Calculated properties

## K2LiVO4 in C2/m, (110) surface
r²SCAN results
ionization energy: 5.1 eV

## orthorhombic ScRuSi
r²SCAN results
bulk modulus: 162 GPa